Calculated properties

Calculations on an In atom (neighbours O at 2.03, 2.07, 2.08 and 2.13 Å; nearest metal In at 3.08 Å; 2.61 Å from the defect) at an O vacancy (charge +2; the missing O was bonded to 1 In and 3 Zn; nearest metals Zn at 1.9 Å, Zn at 2.4 Å, Zn at 2.4 Å, In at 2.6 Å and Zn at 3.1 Å) in a-InGaZnO (In:Ga:Zn = 2:1:2) with DFT (r2SCAN) (remark: not checked against measurements; a learned potential made the glass; without the cell's charged background, about 0.2 eV higher per unit of positive charge; with the core hole its sign may differ) yield an initial-state ΔBE(In 1s) vs. the In mean in the defect-free film of 1.08 eV and an initial-state In 1s core-level binding energy shift relative to the same atom in the defect-free structure of 0.98 eV.
Calculations on an In atom (bonded to 7 O; to 6 O without the defect; 3.66 Å from the defect) at interstitial H (charge -1; as a hydroxyl; nearest metals Ga at 2.5 Å, In at 2.7 Å, In at 2.8 Å, In at 3.0 Å and In at 3.1 Å) in amorphous In-Ga-O with In:Ga = 2:1 with DFT (r2SCAN) (remark: not checked against measurements; a learned potential made the glass; it may ionize in a larger cell; metals trap two of the electrons, and in HSE06 such forms are almost never as stable as charge +1; includes a lasting rearrangement of the glass; without the cell's charged background, about 0.2 eV higher per unit of positive charge; with the core hole its sign may differ) yield an initial-state ΔBE(In 1s) vs. the In mean in the defect-free film of -0.13 eV and an initial-state In 1s core-level binding energy shift relative to the same atom in the defect-free structure of -0.02 eV.
With DFT (r2SCAN), we obtain for an In atom (bonded to 6 O; 3.71 Å from the defect) at interstitial H (charge +1; as a hydroxyl; nearest metals Zn at 2.4 Å, Zn at 2.4 Å, Zn at 2.5 Å, Ga at 2.6 Å and Zn at 2.6 Å) in a-InGaZnO (In:Ga:Zn = 1:3:6) (remark: not checked against measurements; a learned potential made the glass; without the cell's charged background, about 0.2 eV higher per unit of positive charge; with the core hole its sign may differ) an initial-state ΔBE(In 1s) vs. the In mean in the defect-free film of 0.23 eV and an initial-state In 1s core-level binding energy shift relative to the same atom in the defect-free structure of 0.22 eV.
With DFT (r2SCAN), we obtain for an In atom (bonded to 6 O; 3.15 Å from the defect) at interstitial H (charge -1; as H on metal; nearest metals In at 1.8 Å, In at 1.9 Å, Zn at 3.0 Å, In at 3.2 Å and Ga at 3.2 Å) in amorphous In-Ga-Zn oxide (In:Ga:Zn = 3:2:1) (remark: not checked against measurements; a learned potential made the glass; usually not the lowest form at this charge; includes a lasting rearrangement of the glass; without the cell's charged background, about 0.2 eV higher per unit of positive charge; with the core hole its sign may differ) an initial-state ΔBE(In 1s) vs. the In mean in the defect-free film of 0.00 eV and an initial-state In 1s core-level binding energy shift relative to the same atom in the defect-free structure of -0.18 eV.
Calculations on an In atom (bonded to 6 O; 2.56 Å from the defect) at an O vacancy holding two H (charge +2; as one H on metal and a hydroxyl; the missing O was bonded to 2 In and 1 Ga; nearest metals Ga at 1.8 Å, In at 2.1 Å, In at 2.5 Å, Ga at 2.9 Å and Zn at 3.1 Å) in a-InGaZnO (In:Ga:Zn = 2:3:1) with DFT (r2SCAN) (remark: not checked against measurements; a learned potential made the glass; without the cell's charged background, about 0.2 eV higher per unit of positive charge; with the core hole its sign may differ) yield an initial-state ΔBE(In 1s) vs. the In mean in the defect-free film of 0.17 eV and an initial-state In 1s core-level binding energy shift relative to the same atom in the defect-free structure of 0.39 eV.
With DFT (r2SCAN), we obtain for an In atom (bonded to 5 O; 3.09 Å from the defect) at an O vacancy with one H 4.2 Å away (charge -1; as H on metal; the missing O was bonded to 2 In and 2 Zn; the metals nearest to the vacant site are In at 1.6 Å, Zn at 2.0 Å, Zn at 2.5 Å, In at 3.1 Å and Zn at 3.3 Å) in amorphous In-Zn-O with In:Zn = 1:2 (remark: not checked against measurements; a learned potential made the glass; it may ionize in a larger cell; metals trap two of the electrons, and in HSE06 such forms are almost never as stable as charge +1; without the cell's charged background, about 0.2 eV higher per unit of positive charge; with the core hole its sign may differ) an initial-state ΔBE(In 1s) vs. the In mean in the defect-free film of -0.23 eV and an initial-state In 1s core-level binding energy shift relative to the same atom in the defect-free structure of -0.16 eV.
With DFT (r2SCAN), we obtain for an In atom (bonded to 5 O; 3.12 Å from the defect) at interstitial H (charge -1; as H on metal; nearest metals Zn at 1.7 Å, In at 1.9 Å, In at 2.7 Å, In at 3.1 Å and In at 3.2 Å) in amorphous In-Zn-O with In:Zn = 2:1 (remark: not checked against measurements; a learned potential made the glass; usually not the lowest form at this charge; without the cell's charged background, about 0.2 eV higher per unit of positive charge; with the core hole its sign may differ) an initial-state ΔBE(In 1s) vs. the In mean in the defect-free film of -0.51 eV and an initial-state In 1s core-level binding energy shift relative to the same atom in the defect-free structure of -0.15 eV.
With DFT (r2SCAN), we obtain for an In atom (bonded to 6 O; 3.76 Å from the defect) at interstitial H (charge -1; as H on metal; nearest metals In at 1.9 Å, In at 2.0 Å, In at 2.9 Å, In at 3.3 Å and In at 3.4 Å) in amorphous form of In2O3 (remark: not checked against measurements; a learned potential made the glass; the structure isn't a minimum in HSE06; usually not the lowest form at this charge; without the cell's charged background, about 0.2 eV higher per unit of positive charge; with the core hole its sign may differ) an initial-state ΔBE(In 1s) vs. the In mean in the defect-free film of -0.06 eV and an initial-state In 1s core-level binding energy shift relative to the same atom in the defect-free structure of -0.03 eV.
With DFT (r2SCAN), we obtain for an In atom (bonded to 6 O; 3.68 Å from the defect) at an O vacancy holding one H (charge +1; as H on metal; the missing O was bonded to 1 In and 2 Zn; nearest metals Zn at 1.9 Å, Zn at 2.0 Å, In at 2.3 Å, Zn at 2.8 Å and Zn at 3.1 Å) in amorphous In-Ga-Zn oxide (In:Ga:Zn = 5:1:6) (remark: not checked against measurements; a learned potential made the glass; includes a lasting rearrangement of the glass; without the cell's charged background, about 0.2 eV higher per unit of positive charge; with the core hole its sign may differ) an initial-state ΔBE(In 1s) vs. the In mean in the defect-free film of -0.19 eV and an initial-state In 1s core-level binding energy shift relative to the same atom in the defect-free structure of -0.07 eV.
With DFT (r2SCAN), we obtain for an In atom (bonded to 5 O; to 6 O without the defect; 2.64 Å from the defect) at an O vacancy holding one H (charge +1; as H on metal; the missing O was bonded to 1 In and 3 Zn; nearest metals Zn at 2.0 Å, Zn at 2.2 Å, In at 2.6 Å, Zn at 2.7 Å and Zn at 3.2 Å) in amorphous In-Zn-O with In:Zn = 1:5 (remark: not checked against measurements; a learned potential made the glass; without the cell's charged background, about 0.2 eV higher per unit of positive charge; with the core hole its sign may differ) an initial-state ΔBE(In 1s) vs. the In mean in the defect-free film of 0.18 eV and an initial-state In 1s core-level binding energy shift relative to the same atom in the defect-free structure of 0.29 eV.
Calculations on an In atom (bonded to 5 O; 3.84 Å from the defect) (the higher in shift of 2 such) at an O vacancy holding one H (charge +1; as H on metal; the missing O was bonded to 1 In and 2 Ga; nearest metals Ga at 1.6 Å, In at 2.1 Å, Ga at 2.1 Å, In at 3.5 Å and Ga at 3.7 Å) in amorphous In-Ga-O with In:Ga = 1:1 with DFT (r2SCAN) (remark: not checked against measurements; a learned potential made the glass; without the cell's charged background, about 0.2 eV higher per unit of positive charge; with the core hole its sign may differ) yield an initial-state ΔBE(In 1s) vs. the In mean in the defect-free film of -0.02 eV and an initial-state In 1s core-level binding energy shift relative to the same atom in the defect-free structure of -0.01 eV.
With DFT (r2SCAN), we obtain for an In atom (bonded to 5 O; 3.90 Å from the defect) at an O vacancy holding two H (charge 0; as two H on metals; the missing O was bonded to 2 In and 1 Ga; nearest metals In at 1.8 Å, Ga at 2.0 Å, In at 2.9 Å, Zn at 3.1 Å and In at 3.3 Å) in a-InGaZnO (In:Ga:Zn = 3:1:1) (remark: not checked against measurements; a learned potential made the glass; includes a lasting rearrangement of the glass; with the core hole its sign may differ) an initial-state ΔBE(In 1s) vs. the In mean in the defect-free film of 0.23 eV and an initial-state In 1s core-level binding energy shift relative to the same atom in the defect-free structure of -0.15 eV.
Calculations on an In atom (bonded to 6 O; 3.98 Å from the defect) at interstitial H (charge -1; as H on metal; nearest metals Ga at 1.6 Å, Zn at 1.8 Å, In at 2.5 Å, Zn at 2.7 Å and Ga at 3.1 Å) in a-InGaZnO (In:Ga:Zn = 4:1:1) with DFT (r2SCAN) (remark: not checked against measurements; a learned potential made the glass; usually not the lowest form at this charge; includes a lasting rearrangement of the glass; without the cell's charged background, about 0.2 eV higher per unit of positive charge; with the core hole its sign may differ) yield an initial-state ΔBE(In 1s) vs. the In mean in the defect-free film of -0.62 eV and an initial-state In 1s core-level binding energy shift relative to the same atom in the defect-free structure of -0.03 eV.
With DFT (r2SCAN), we obtain for an In atom (with a share of the trapped electrons; neighbours O at 2.03, 2.14 and 2.19 Å; nearest metal Ga at 2.53 Å; 3.4 Å from the defect) at interstitial H (charge -1; as a hydroxyl; nearest metals Ga at 2.5 Å, Ga at 2.7 Å, In at 2.7 Å, In at 2.7 Å and Zn at 2.8 Å) in amorphous In-Ga-Zn oxide (In:Ga:Zn = 1:4:1) (remark: not checked against measurements; a learned potential made the glass; metals trap two of the electrons, and in HSE06 such forms are almost never as stable as charge +1; includes a lasting rearrangement of the glass; without the cell's charged background, about 0.2 eV higher per unit of positive charge; with the core hole its sign may differ) an initial-state ΔBE(In 1s) vs. the In mean in the defect-free film of 0.17 eV and an initial-state In 1s core-level binding energy shift relative to the same atom in the defect-free structure of -0.20 eV.
Calculations on an In atom (bonded to 5 O; 2.75 Å from the defect) at interstitial H (charge -1; as H on metal; nearest metals Zn at 1.7 Å, In at 2.0 Å, In at 2.8 Å, Zn at 3.1 Å and Ga at 3.4 Å) in amorphous In-Ga-Zn oxide (In:Ga:Zn = 1:1:2) with DFT (r2SCAN) (remark: not checked against measurements; a learned potential made the glass; usually not the lowest form at this charge; without the cell's charged background, about 0.2 eV higher per unit of positive charge; with the core hole its sign may differ) yield an initial-state ΔBE(In 1s) vs. the In mean in the defect-free film of -0.38 eV and an initial-state In 1s core-level binding energy shift relative to the same atom in the defect-free structure of -0.09 eV.
With DFT (r2SCAN), we obtain for an In atom (neighbours O at 2.04, 2.11, 2.22 and 2.23 Å; H at 1.84 Å; nearest metal In at 3.14 Å; 1.84 Å from the defect) at an O vacancy with one H 2.5 Å away (charge -1; as H on metal; the missing O was bonded to 2 In, 1 Ga and 1 Zn; the metals nearest to the vacant site are In at 1.8 Å, In at 1.9 Å, In at 2.7 Å, In at 3.3 Å and Ga at 3.6 Å) in a-InGaZnO (In:Ga:Zn = 5:1:3) (remark: not checked against measurements; a learned potential made the glass; it may ionize in a larger cell; metals trap two of the electrons, and in HSE06 such forms are almost never as stable as charge +1; without the cell's charged background, about 0.2 eV higher per unit of positive charge; with the core hole its sign may differ) an initial-state ΔBE(In 1s) vs. the In mean in the defect-free film of 0.17 eV and an initial-state In 1s core-level binding energy shift relative to the same atom in the defect-free structure of 0.31 eV.